DFT results

wurtzite Al₀.₇₅Sc₀.₂₅N co-doped with Be on 2.08% of cation sites and O on 2.08% of anion sites (stress-free, Al₃₅Sc₁₂BeN₄₇O SQS supercell, one configuration) was studied in r2SCAN, where its open-circuit LA velocity along c, v_L^D equals 9.34 km/s.
Within PBEsol, wurtzite ZnO containing 16.7 at.% beryllium relative to total cations (stress-free, Zn₄₀Be₈O₄₈ SQS supercell, one configuration) (remark: not checked against measurements) is found to have an open-circuit LA velocity along c, v_L^D of 6.74 km/s.
Within PBEsol, wurtzite GaN containing 4.17 at.% lutetium relative to total cations (stress-free, Ga₄₆Lu₂N₄₈ SQS supercell, one configuration) (remark: not checked against measurements) is found to have an open-circuit LA velocity along c, v_L^D of 7.54 km/s.
wurtzite AlN with Y on 8.33% of the cation sites ((0001) film at +1% biaxial strain, one quasi-random Al44Y4N48 cell) was studied in r2SCAN (remark: not checked against measurements), where its open-circuit LA velocity along c, v_L^D equals 9.96 km/s.
Within r2SCAN+rVV10, wurtzite Al0.67Sc0.33N with La on 16.7% of the cation sites ((0001) film at +3% biaxial strain, one quasi-random Al24Sc16La8N48 cell) (remark: not checked against measurements) is found to have an open-circuit LA velocity along c, v_L^D of 7.18 km/s.
Within HSE06, Sc-doped wurtzite AlN with Sc on 33.3% of cation sites, confined to alternate (0001) planes (fully relaxed Al₃₂Sc₁₆N₄₈ supercell) is found to have an open-circuit LA velocity along c, v_L^D of 9.06 km/s.
GaN (wurtzite), Ca content 4.17% and Zr content 4.17% of cation sites (stress-free, Ga₄₄Ca₂Zr₂N₄₈ SQS supercell, one configuration) was studied in LDA (remark: not checked against measurements), where its open-circuit LA velocity along c, v_L^D equals 7.64 km/s.
wurtzite Al₀.₈₃Sc₀.₁₇N containing 2.08 at.% indium relative to total cations (stress-free, Al₃₉Sc₈InN₄₈ SQS supercell, one configuration) was studied in LDA, where its open-circuit LA velocity along c, v_L^D equals 9.49 km/s.
GaN (wurtzite), Be content 4.17% and Ti content 4.17% of cation sites (stress-free, Ga₄₄Be₂Ti₂N₄₈ SQS supercell, one configuration) was studied in r2SCAN (remark: not checked against measurements), where its open-circuit LA velocity along c, v_L^D equals 8.11 km/s.
Within HSE06, wurtzite AlN containing 25 at.% dysprosium relative to total cations (stress-free, Al₃₆Dy₁₂N₄₈ SQS supercell, one configuration) is found to have an open-circuit LA velocity along c, v_L^D of 7.56 km/s.
GaN (wurtzite), Mg content 4.17% and Si content 4.17% of cation sites (stress-free, Ga₄₄Mg₂Si₂N₄₈ SQS supercell, one configuration) was studied in PBEsol (remark: not checked against measurements), where its open-circuit LA velocity along c, v_L^D equals 8.05 km/s.
Within r2SCAN+rVV10, GaN (wurtzite), Zn content 8.33% and Zr content 8.33% of cation sites (stress-free, Ga₄₀Zn₄Zr₄N₄₈ SQS supercell, one configuration) (remark: not checked against measurements) is found to have an open-circuit LA velocity along c, v_L^D of 7.58 km/s.
Within LDA, wurtzite Al₀.₇₅Sc₀.₂₅N containing 4.17 at.% indium relative to total cations (stress-free, Al₃₄Sc₁₂In₂N₄₈ SQS supercell, one configuration) is found to have an open-circuit LA velocity along c, v_L^D of 8.86 km/s.
Within LDA, wurtzite GaN containing 8.33 at.% scandium relative to total cations ((0001) film, equibiaxial strain 0%, one SQS realization, cell contents Ga₄₄Sc₄N₄₈) (remark: not checked against measurements) is found to have an open-circuit LA velocity along c, v_L^D of 7.81 km/s.
wurtzite AlN with In on 16.7% of the cation sites ((0001) film at -3% biaxial strain, one quasi-random Al40In8N48 cell) was studied in PBEsol (remark: not checked against measurements), where its open-circuit LA velocity along c, v_L^D equals 9.89 km/s.
Within HSE06, wurtzite AlN with Zn on 33.3% of the cation sites and Ta on 16.7% of the cation sites (stress-free, one quasi-random Al24Zn16Ta8N48 cell) (remark: linear only in small strains) is found to have an open-circuit LA velocity along c, v_L^D of 6.51 km/s.
Within r2SCAN, wurtzite GaN containing 25 at.% erbium relative to total cations (stress-free, Ga₃₆Er₁₂N₄₈ SQS supercell, one configuration) (remark: not checked against measurements) is found to have an open-circuit LA velocity along c, v_L^D of 6.21 km/s.
AlN (wurtzite), Zn content 16.7% and Hf content 16.7% of cation sites ((0001) film, equibiaxial strain +1%, one SQS realization, cell contents Al₃₂Zn₈Hf₈N₄₈) was studied in r2SCAN (remark: not checked against measurements), where its open-circuit LA velocity along c, v_L^D equals 7.39 km/s.
Within r2SCAN, wurtzite Al0.67Sc0.33N with Zn on 8.33% of the cation sites and Si on 8.33% of the cation sites (stress-free, one quasi-random Al24Sc16Si4Zn4N48 cell) is found to have an open-circuit LA velocity along c, v_L^D of 8.46 km/s.
wurtzite ZnO containing 58.3 at.% magnesium relative to total cations (stress-free, Mg₂₈Zn₂₀O₄₈ SQS supercell, one configuration) was studied in r2SCAN+rVV10 (remark: not checked against measurements), where its open-circuit LA velocity along c, v_L^D equals 7.21 km/s.
Within r2SCAN+rVV10, Al₀.₇₅Sc₀.₂₅N (wurtzite), Si content 12.5% of cation sites, compensating cation vacancies 4.17% of cation sites (stress-free, Al₂₈Sc₁₂Si₆N₄₈ SQS supercell, one configuration) is found to have an open-circuit LA velocity along c, v_L^D of 9.35 km/s.
wurtzite GaN containing 16.7 at.% yttrium relative to total cations ((0001) film, equibiaxial strain -3%, one SQS realization, cell contents Ga₄₀Y₈N₄₈) was studied in LDA (remark: not checked against measurements), where its open-circuit LA velocity along c, v_L^D equals 7.48 km/s.
wurtzite AlN containing 16.7 at.% gadolinium relative to total cations (stress-free, Al₄₀Gd₈N₄₈ SQS supercell, one configuration) was studied in HSE06, where its open-circuit LA velocity along c, v_L^D equals 8.46 km/s.
wurtzite AlN with Ca on 12.5% of the cation sites and compensating vacancies on 4.17% of the N sites (stress-free, one quasi-random Al42Ca6N46 cell) was studied in r2SCAN+rVV10, where its open-circuit LA velocity along c, v_L^D equals 9.85 km/s.
wurtzite Al₀.₇₅Sc₀.₂₅N containing 2.08 at.% yttrium relative to total cations (stress-free, Al₃₅Sc₁₂YN₄₈ SQS supercell, one configuration) was studied in PBEsol, where its open-circuit LA velocity along c, v_L^D equals 8.88 km/s.
wurtzite AlN with Si on 2.08% of the cation sites and C on 2.08% of the anion sites (stress-free, one quasi-random Al47SiCN47 cell) was studied in r2SCAN, where its open-circuit LA velocity along c, v_L^D equals 11.21 km/s.
wurtzite ZnO with Li on 4.17% of the cation sites and Sc on 4.17% of the cation sites (stress-free, one quasi-random Zn44Li2Sc2O48 cell) was studied in r2SCAN+rVV10 (remark: not checked against measurements), where its open-circuit LA velocity along c, v_L^D equals 6.34 km/s.
AlN (wurtzite), Mg content 8.33% and Zr content 8.33% of cation sites ((0001) film, equibiaxial strain -1%, one SQS realization, cell contents Al₄₀Mg₄Zr₄N₄₈) was studied in LDA (remark: not checked against measurements), where its open-circuit LA velocity along c, v_L^D equals 9.86 km/s.
wurtzite GaN containing 16.7 at.% scandium relative to total cations ((0001) film, equibiaxial strain -1%, one SQS realization, cell contents Ga₄₀Sc₈N₄₈) was studied in LDA (remark: not checked against measurements), where its open-circuit LA velocity along c, v_L^D equals 7.71 km/s.
Within r2SCAN, wurtzite Al₀.₈₃Sc₀.₁₇N containing 4.17 at.% yttrium relative to total cations (stress-free, Al₃₈Sc₈Y₂N₄₈ SQS supercell, one configuration) is found to have an open-circuit LA velocity along c, v_L^D of 9.52 km/s.
Within LDA, wurtzite Al0.67Sc0.33N with La on 8.33% of the cation sites ((0001) film at -3% biaxial strain, one quasi-random Al28Sc16La4N48 cell) (remark: not checked against measurements) is found to have an open-circuit LA velocity along c, v_L^D of 8.32 km/s.
Within r2SCAN+rVV10, wurtzite ZnO containing 33.3 at.% magnesium relative to total cations ((0001) film, equibiaxial strain +2%, one SQS realization, cell contents Zn₃₂Mg₁₆O₄₈) (remark: not checked against measurements) is found to have an open-circuit LA velocity along c, v_L^D of 6.36 km/s.